First-principles data

Calculations on Ta3Nb3CN2 in P3, #143 with GGA-PBE (remark: doubtful: it includes the strain energy of another functional's geometry) yield a mixing energy relative to TaNbN and TaNbC in the P31m structure of -23.95 meV per atom.

Calculations on the (100) surface of Pb2SSe in P4/nmm (8.6 Å film) with LDA (VWN) (remark: doubtful: it includes the strain energy of another functional's geometry) yield an E_surf of 0.41 J/m2.

Calculations on the (100) surface of monoclinic InGaO3 in C2/m (12.7 Å film) with TPSS yield an ionization potential of 6.69 eV.

Calculations on the (001) surface of RbBSe3 in P21/c (11.9 Å film) with GGA-PBE yield a calculated band gap of 1.63 eV.

Calculations on Hf2CoCuGe2 in R3m, #160 with GGA-PBE yield a m_e* of 0.48 m₀.

With GGA-PBE, we obtain for a neutral tellurium vacancy defect (site 3 of 4) in trigonal GeSb4Te7 (36-atom simulation cell, with respect to the elemental phases) a defect formation enthalpy ΔH_f of 1.37 eV.

With GGA-PBEsol, we obtain for neutral antisite magnesium on the zinc sublattice in MgCdZnS3 in P3m1, #156 (simulation box of 24 atoms) an average outward displacement of the defect's nearest neighbors of 0.080 angstrom and a largest atomic shift in the host crystal of 0.084 angstrom.

Calculations on LiMgN in P4_2/mmc, #131 with GGA-PBEsol yield a volume of 10.3 A^3/atom.